Task: estimate the r²SCAN+D3(BJ) result for a sheet of CdI2-type MgI2 (P-3m1) (2 layers).
Answer: electron affinity 2.47 eV